First-principles data

## Zr3NiCu2Al3 (#189)
DFT-HSE06 results
theoretical energy band gap: 0.00 eV

## HfPtNiZn (#216)
HSE12+SOC results
cell volume per atom: 15.1 Å3/atom

## HfSnO4 (#119)
DFT-r2SCAN results
cell volume per atom: 13.8 Å3/atom

## dhcp palladium, uniaxial strain ∥ [11-20]: +0.8%
DFT-HSE06 results
electronic density of states near the Fermi level (within about 0.2 eV): 1.152 states/eV per atom
average Fermi velocity: 3.995 10⁵ m/s
strain energy E_s: -13.44 meV/atom
σ (uniaxial, tension positive): -4.759 GPa